Task: estimate the r²SCAN+D3(BJ)-ATM result for the (110) facet of LaIr<sub>2</sub>Al<sub>3</sub> [Cmcm, no. 63] (18.5 Å thick).
Answer: work function φ 3.32 eV